{"compound": "zinc-blende NSc", "space_group": "F4̄3m", "measured": "NSc (rock-salt, Fm-3m): smallest direct gap = 2.1 eV", "method": "GGA-PBE", "theoretical smallest direct gap [eV]": 2.429}
{"compound": "Al₄Mg₃N₈Zn₃", "space_group": "C2", "system": "-3% uniaxial strain along [010]", "method": "r²SCAN", "remark": "doubtful", "hole mass (harmonic mean over directions) [m_e]": 1.162}
{"compound": "ordered MgTe₀.₂₅Se₀.₇₅", "space_group": "P4̄3m", "method": "GGA-PBEsol", "static permittivity": 7.5}
{"compound": "RbCl", "space_group": "Pm-3m", "system": "+1.2% biaxial strain in the (110) plane", "method": "MACE-MPA-0 (machine-learned potential)", "energy relative to the unstrained cell [meV/atom]": 0.783, "mean in-plane stress, positive in tension [GPa]": 0.321}
{"compound": "GaSb", "space_group": "P4/mmm", "method": "GGA-PBEsol", "remark": "doubtful: the k-mesh, or the interpolation on it, may be too coarse", "volume [Å³ per atom]": 23.1}
{"compound": "BiFe₂O₆Sc", "space_group": "R3", "method": "SevenNet-l3i5 (machine-learned potential)", "shear modulus (Hill average) [GPa]": 58.13, "Young's modulus (Hill average) [GPa]": 152.8, "elastic constant C11 [GPa]": 248.3, "elastic constant C12 [GPa]": 129.1, "elastic constant C13 [GPa]": 85.87, "elastic constant C33 [GPa]": 172.5}
{"compound": "ZrV3Si4", "space_group": "Pm", "method": "PET-MAD-S 1.6 (machine-learned potential)", "remark": "without LO-TO splitting", "top optical phonon [cm⁻¹]": 486}
{"compound": "BaSrZrSnO6", "space_group": "P4/nmm", "method": "rigid-ion Morse (force field)", "shear modulus (Hill average) [GPa]": 94.72, "Young's modulus (Hill average) [GPa]": 238.7, "highest zone-centre vibration of the computed cell [cm⁻¹]": 907.9, "energy relative to the F-43m order [meV/atom]": -2.284, "Poisson's ratio (Hill average)": 0.260, "longitudinal speed of sound in a polycrystal [km/s]": 6.847}
{"compound": "Ag₃In₃Zn₂", "space_group": "P6̄m2", "method": "PET-MAD-S 1.6 (machine-learned potential)", "remark": "without LO-TO splitting", "top optical phonon [cm⁻¹]": 166}
{"compound": "ordered W₀.₅Mo₀.₅Se₂", "space_group": "C2/m", "system": "-4.5% uniaxial strain along [010], other dimensions held", "method": "GFN1-xTB (tight binding)", "remark": "doubtful", "mean electron mass [electron masses]": 0.63}
{"compound": "ordered Hf₀.₅Zr₀.₅", "space_group": "R3̄m", "method": "PET-OMat-S (machine-learned potential)", "shear modulus (Hill average) [GPa]": 33.86, "Young's modulus (Hill average) [GPa]": 89.96, "energy relative to the P-6m2 structure [meV/atom]": 57.27, "Poisson's ratio (Hill average)": 0.328, "longitudinal speed of sound in a polycrystal [km/s]": 3.673, "transverse speed of sound in a polycrystal [km/s]": 1.857}
{"compound": "Hg2STe", "space_group": "P3m1", "method": "PET-OMat-S+D3(BJ) (machine-learned potential)", "bulk modulus [GPa]": 44}
{"compound": "AgMg₂Pd", "space_group": "P4/mmm", "method": "GGA-PBEsol", "density of states within about 0.2 eV of the Fermi level [states/eV per atom]": 0.343, "mean Fermi velocity [10⁵ m/s]": 9.519}
{"compound": "NbO₅W", "space_group": "Pm", "system": "at 12 GPa", "method": "GGA-PBE", "lattice constant a [Å]": 3.718, "lattice constant b [Å]": 3.755, "lattice constant c [Å]": 6.426, "density [g/cm³]": 6.659, "mean distance to the nearest neighbour [Å]": 1.888, "mean distance from the Nb site to its 5 nearest neighbours [Å]": 1.945}
{"compound": "C₃Ge₂Si₃Sn₂", "space_group": "R3m", "system": "+1% biaxial strain in the (0001) plane", "method": "LDA", "energy relative to the unstrained cell [meV/atom]": 2.539, "mean in-plane stress, positive in tension [GPa]": 2.486}
{"compound": "CdTm", "space_group": "Pm3̄m", "method": "PW91", "remark": "doubtful: the average over energy may be far from the value at the Fermi level itself, and can even change the other way", "density of states within about 0.2 eV of the Fermi level [states/eV per atom]": 4.089, "mean Fermi velocity [10⁵ m/s]": 1.125, "spin polarisation near the Fermi level [%]": -84.88}